Computed values

We ran LAK on InGa (Cmcm) and found that its computed band-gap energy is 0.00 eV.

We ran evGW0@r2SCAN on Cu2ZnSnS4 (I-4) (+3% uniaxial strain along [001], other dimensions held) and found that its computed band-gap energy is 0.93 eV.

When Zn$_3$Ag (#65) (in the unit cell of Cd$_3$Ag) is calculated with hybrid DFT (HSE06), the computed band-gap energy is 0.00 eV. When unstrained Ag0.25Zn0.75 (alloy, P63/mmc) is measured, the band gap is 0 eV (a metal, no gap).

When Ti$_2$NbMg (#123) (in the unit cell of Ti$_2$NbIn) is calculated with WC, the computed band-gap energy is 0.00 eV.

We ran DFT (r2SCAN) on Sr$_4$Cd$_3$AgIn$_4$ (#6) and found that its computed band-gap energy is 0.00 eV.

When Sr2Bi2O7 (Imma) is calculated with DFT-PBEsol, the computed band-gap energy is 0.35 eV.

When Sc5In3N8 (R-3m) is calculated with AM05, the computed band-gap energy is 1.02 eV.

We ran hybrid DFT (HSE06) on Ba2Sc2Ag2SeS5 (Cm) and found that its computed band-gap energy is 1.52 eV.

We ran evGW@r2SCAN on In$_4$GaP$_3$As$_2$ (#44) and found that its computed band-gap energy is 1.05 eV.

We ran vdW-DF-cx on ScInN2 (R3m) (-0.75% uniaxial strain along [0001]) and found that its computed band-gap energy is 1.35 eV.

We ran HSE06+D3(BJ) on AuSeH (#2) and found that its computed band-gap energy is 0.00 eV.

When Mg7Sn (P-6m2) is calculated with hybrid DFT (HSE06), the computed band-gap energy is 0.00 eV.